harmonic transition-state theory on optB88-vdW//rev-vdW-DF2 run on the reaction CN* → C* + N* on Si/Ti-terminated Ti5Si3(0001) (remark: the same calculation in rev-vdW-DF2 missed its lab check on barriers; the program warned about an electronic state; an adsorbed atom has sunk below the surface) finished: log10 of the backward rate constant in s⁻¹ (300 °C, per site at unit coverages) = -45.8
r2SCAN on r2SCAN+rVV10 geometries run on α-cristobalite SiO2(101) surface with 4.9 single silanol groups per nm², intact adsorbed Al(tBu)3, adsorbate coverage of 0.61 per nm² finished: shift of the vacuum level by the adsorbate (relative to the adsorbate-free surface) = 0.19 eV